Computed values

SiO₂(101) (α-cristobalite, single SiOH: 4.9 nm⁻²), surface O atom (bonded to Si, and to La of the adsorbate; level with the adsorbate-free surface's top heavy atom) beside the adsorbed product of the step La-O-H* + HfCl4 → La-O-HfCl3* + HCl (earlier: LaCp3 binds at O-H and loses Cp as CpH, then H2O replaces the grafted group's Cp with OH, releasing CpH (twice)), surface coverage 0.61 nm⁻² | r²SCAN+rVV10 (remark: the product may have lower forms) | bond length O-Si 1.59 Å | bond length O-La (to the adsorbate) 2.27 Å